Simulation summary

Na2MgGeS4 (I-42m) by DFT (PBEsol) → hole conductivity effective mass (directional harmonic mean) 0.988 m₀, VRH shear modulus G 14.98 GPa, Hill Young's modulus EH 39.28 GPa, elastic modulus C11 50.18 GPa, elastic modulus C12 26.05 GPa
Ca8BiAsTe4Br2 (C222) by DFT (PBEsol) → hole conductivity effective mass (directional harmonic mean) 0.293 m₀
ordered Mg0.5Zn0.5O (C2/m), -3% (001) biaxial strain by r2SCAN meta-GGA (remark: doubtful) → hole conductivity effective mass (directional harmonic mean) 1.110 m₀
C4H8N2O2Se (P-1), +1% biaxial strain in the (010) plane by r2SCAN+D3(BJ) (remark: doubtful) → hole conductivity effective mass (directional harmonic mean) 3.883 m₀